Computed values

## CuAlSnSe4 (I-4), +2% biaxial strain in the (001) plane, other dimensions held
DD-RSH-CAM results
calculated minimum direct band gap: 2.228 eV

## Cs4HgP2 (R-3m)
PBEsol+D3(BJ) results
remark: without LO-TO splitting
maximum zone-center phonon frequency (no LO-TO splitting): 356 cm-1